Relaxed structures from a DFT study of the reaction O-Sn(tBu)(NMe2)2* + H2O → O-Sn(tBu)(NMe2)(OH)* + HNMe2 (co-reactant's ligand exchange; following O-H* + Sn(tBu)(NMe2)3 → O-Sn(tBu)(NMe2)2* + HNMe2; the grafted Sn is bonded to one O of the surface) on hydroxylated bixbyite In2O3(111), with 3.4 bridging OH per nm²

They can include metastable forms and reference structures, such as a clean host or a free molecule. Learned potentials proposed many of the starting structures, and made any amorphous part.

A slab (C6H27In48NO79Sn), relaxed in r2SCAN+rVV10 with the first 49 atoms held:
162
Lattice="14.3236 0 0 -7.1618 12.4046 0 0 0 27.5" pbc="T T F"
H 4.276 0.312 6.001
H 11.913 3.546 6
H 5.291 8.563 6
H 0.086 6.326 6.257
H -1.729 9.163 6.256
H 1.632 9.319 6.257
O 4.125 0.157 6.938
O 12.12 3.493 6.937
O 5.232 8.755 6.94
O -0.043 6.332 7.211
O 1.694 9.202 7.21
O -1.659 9.272 7.21
O 3.449 5.996 7.622
O -3.696 6.416 7.621
O 0.241 12.394 7.621
O 8.838 3.029 7.812
O 5.363 3.233 7.812
O 7.277 6.14 7.812
O 10.528 0.13 7.859
O 2.008 3.218 7.858
O 8.942 9.052 7.859
In -1.904 5.331 8.169
In 3.492 8.091 8.17
In -1.595 11.385 8.169
In 3.666 1.933 8.328
In 7.031 1.986 8.265
In 10.812 2.209 8.328
In 9.084 5.096 8.264
In 5.364 5.319 8.264
In 7 8.26 8.328
In -0.003 8.269 8.389
In 1.7 5.216 8.525
In -3.497 8.32 8.525
In 1.79 11.269 8.525
In 0.347 2.245 8.673
In -5.394 10.978 8.673
In 5.04 11.583 8.672
O 1.87 0.644 8.817
O 12.826 1.298 8.816
O 6.782 10.46 8.818
O -0.257 4.351 9.133
O 3.517 10.007 9.134
O -3.268 10.448 9.133
O 5.279 0.783 9.196
O 11.002 4.181 9.196
O 5.198 7.437 9.195
O -1.653 7.294 9.305
O 1.667 7.327 9.305
O -0.021 10.185 9.306
O 7.336 2.206 10.349
O 5.458 4.947 10.322
O 8.722 5.17 10.339
O 3.473 2.349 10.51
O 7.454 8.201 10.519
O 10.535 1.826 10.574
O 1.945 4.892 10.68
O -3.904 8.263 10.683
O 1.951 11.662 10.723
O 0.3 2.029 10.836
O -5.559 11.14 10.83
O 5.263 11.645 10.84
In 2.058 0.871 11.146
In 12.551 1.347 11.145
In 5.412 1.288 11.198
In 10.488 4.013 11.217
In 5.571 7.069 11.207
In 6.891 10.174 11.164
In 0.011 4.151 11.296
In -3.587 10.325 11.297
In 3.579 10.335 11.314
In 7.161 4.103 11.37
In 3.816 4.225 11.444
In 1.786 6.939 11.448
In -2.062 7.38 11.449
In 8.905 6.964 11.454
In 0.262 10.504 11.462
In 8.759 1.18 11.601
O -0.284 6.261 11.768
O 1.868 9.042 11.778
O -1.593 9.537 11.766
O -1.912 3.394 11.913
O -3.265 12.383 11.929
O 5.195 9.036 11.955
O 10.844 5.901 12.123
O 3.759 6.435 12.121
O 6.863 0.06 12.176
O 5.561 3.055 12.347
O 8.878 3.259 12.432
O 6.997 6.008 12.369
O 12.711 0.939 13.275
O 1.643 0.991 13.282
O 7.235 10.459 13.269
O 3.301 4.094 13.45
O 9.034 7.464 13.447
O -3.904 10.17 13.434
O 0.29 3.973 13.472
O 3.597 10.682 13.472
O 9.057 0.764 13.721
O 1.492 7.005 13.8
O -1.873 7.619 13.77
In 2.11 9.111 13.94
In -1.808 9.671 13.931
O 0.356 10.236 13.904
In -0.336 6.062 13.951
In -1.628 3.102 14.058
In 5.381 9.424 14.136
In -3.739 12.341 14.077
In -7.127 12.371 14.203
In 3.49 6.084 14.318
In 10.654 6.333 14.316
In 7.136 0.054 14.37
In 10.977 0.21 14.39
In 5.158 3.216 14.415
In 7.279 6.281 14.441
In 8.751 9.277 14.433
In 1.886 2.938 14.465
In 8.895 2.964 14.551
O 6.929 2.178 14.828
O -1.972 5.089 14.79
O 3.777 8.165 14.774
O -1.917 11.571 14.771
O 10.969 2.358 14.902
O 8.954 5.068 14.898
O 5.44 5.27 14.885
O 3.648 1.839 15.04
O 6.928 8.276 15.028
O 5.706 11.279 15.341
O 0.052 1.938 15.385
O -5.438 11.403 15.37
O 2.17 4.801 15.693
O -4.076 8.145 15.677
H 5.175 11.418 16.146
H -0.088 1.947 16.338
H -5.412 11.524 16.324
O 3.396 11.978 16.355
H 10.204 2.571 16.485
H 2.36 4.77 16.635
H -4.261 7.974 16.605
H 1 10.215 16.68
H -0.773 10.36 16.66
N 0.257 12.195 16.733
O 9.282 2.451 16.831
H 5.36 0.223 16.917
C 0.149 10.767 17.083
H 6.433 1.602 17.175
C 6.306 0.536 17.363
Sn 9.266 0.527 17.415
H 0.114 10.616 18.17
H 6.271 0.345 18.444
H 11.774 0.155 19.194
H 11.369 1.881 19.231
C 9.66 0.562 19.563
C 11.144 0.907 19.674
H 8.969 2.624 19.736
H 2.78 10.804 19.704
H 7.744 1.423 20.161
C 8.811 1.652 20.207
H 1.158 11.351 20.158
C 2.219 11.606 20.189
H 11.425 0.955 20.734
H 2.519 11.625 21.245
H 9.082 1.742 21.267

A slab (C6H27In48NO79Sn), relaxed in r2SCAN+rVV10 with the first 49 atoms held:
162
Lattice="14.3236 0 0 -7.1618 12.4046 0 0 0 27.5" pbc="T T F"
H 4.276 0.312 6.001
H 11.913 3.546 6
H 5.291 8.563 6
H 0.086 6.326 6.257
H -1.729 9.163 6.256
H 1.632 9.319 6.257
O 4.125 0.157 6.938
O 12.12 3.493 6.937
O 5.232 8.755 6.94
O -0.043 6.332 7.211
O 1.694 9.202 7.21
O -1.659 9.272 7.21
O 3.449 5.996 7.622
O -3.696 6.416 7.621
O 0.241 12.394 7.621
O 8.838 3.029 7.812
O 5.363 3.233 7.812
O 7.277 6.14 7.812
O 10.528 0.13 7.859
O 2.008 3.218 7.858
O 8.942 9.052 7.859
In -1.904 5.331 8.169
In 3.492 8.091 8.17
In -1.595 11.385 8.169
In 3.666 1.933 8.328
In 7.031 1.986 8.265
In 10.812 2.209 8.328
In 9.084 5.096 8.264
In 5.364 5.319 8.264
In 7 8.26 8.328
In -0.003 8.269 8.389
In 1.7 5.216 8.525
In -3.497 8.32 8.525
In 1.79 11.269 8.525
In 0.347 2.245 8.673
In -5.394 10.978 8.673
In 5.04 11.583 8.672
O 1.87 0.644 8.817
O 12.826 1.298 8.816
O 6.782 10.46 8.818
O -0.257 4.351 9.133
O 3.517 10.007 9.134
O -3.268 10.448 9.133
O 5.279 0.783 9.196
O 11.002 4.181 9.196
O 5.198 7.437 9.195
O -1.653 7.294 9.305
O 1.667 7.327 9.305
O -0.021 10.185 9.306
O 7.319 2.251 10.333
O 5.457 4.947 10.329
O 8.719 5.201 10.334
O 10.546 1.849 10.526
O 3.475 2.342 10.518
O 7.447 8.217 10.518
O 1.939 4.879 10.688
O -3.902 8.283 10.686
O 1.961 11.647 10.691
O 0.291 2.021 10.845
O -5.557 11.138 10.846
O 5.257 11.643 10.845
In 2.058 0.871 11.165
In 5.416 1.282 11.202
In 12.536 1.345 11.156
In 10.488 4.043 11.219
In 5.559 7.069 11.202
In 6.886 10.182 11.163
In -0.003 4.136 11.31
In -3.576 10.333 11.315
In 3.569 10.334 11.311
In 7.169 4.132 11.393
In 0.268 10.487 11.448
In 8.759 1.21 11.47
In 3.819 4.216 11.452
In 1.782 6.919 11.452
In 8.904 6.99 11.451
In -2.056 7.393 11.452
O -0.295 6.246 11.777
O 1.882 9.021 11.775
O -1.596 9.527 11.786
O -1.935 3.384 11.943
O 5.187 9.037 11.947
O -3.262 12.386 11.948
O 6.868 0.033 12.12
O 10.845 5.935 12.124
O 3.759 6.421 12.132
O 5.581 3.047 12.356
O 8.888 3.34 12.445
O 6.992 6.044 12.372
O 12.66 0.922 13.287
O 1.653 0.975 13.306
O 7.188 10.474 13.3
O 9.133 0.845 13.45
O 9.026 7.518 13.44
O 0.263 3.938 13.492
O 3.316 4.061 13.456
O -3.872 10.206 13.489
O 3.594 10.645 13.499
O 1.487 6.962 13.807
O -1.858 7.621 13.812
O 0.386 10.207 13.848
In 2.107 9.057 13.947
In -0.357 6.021 13.957
In -1.765 9.685 13.968
In -1.686 3.041 14.096
In 5.363 9.406 14.109
In -3.668 12.34 14.111
In 7.165 12.394 14.195
In 3.499 6.039 14.326
In 10.648 6.363 14.308
In 0.173 12.401 14.299
In 10.838 0.167 14.416
In 5.206 3.155 14.425
In 7.276 6.307 14.436
In 1.886 2.921 14.467
In 8.753 9.307 14.458
In 8.941 2.965 14.577
O 6.979 2.067 14.829
O -2.019 5.045 14.775
O 3.787 8.127 14.775
O -1.783 11.604 14.794
O 8.958 5.112 14.877
O 5.47 5.225 14.885
O 10.944 2.223 15.045
O 6.912 8.306 15.049
O 3.659 1.829 15.056
O 0.033 1.921 15.402
O -5.501 11.405 15.401
O 5.48 11.426 15.38
O 2.18 4.771 15.703
O -4.107 8.146 15.691
O 1.934 12.165 15.806
H 5.567 11.296 16.33
H -0.104 1.919 16.356
H -5.434 11.521 16.355
H 2.384 4.726 16.641
H -4.227 8.01 16.635
N 8.832 2.916 16.974
H 10.874 3.426 17.064
H 7.398 4.447 17.075
H 6.732 2.805 17.159
H 9.754 4.78 17.213
H 12.249 0.794 17.289
Sn 9.068 0.866 17.425
C 7.553 3.442 17.48
C 9.931 3.742 17.506
H 3.816 10.854 17.598
H 6.681 0.194 17.767
C 12.023 0.941 18.349
O 7.408 0.364 18.376
H 12.021 2.017 18.533
H 7.547 3.502 18.575
H 9.987 3.694 18.603
C 3.625 11.176 18.625
C 10.703 0.292 18.756
H 12.839 0.504 18.941
H 2.699 10.692 18.944
H 4.435 10.796 19.262
C 10.333 0.679 20.185
H 10.272 1.763 20.311
H 9.378 0.247 20.488
H 11.103 0.311 20.875
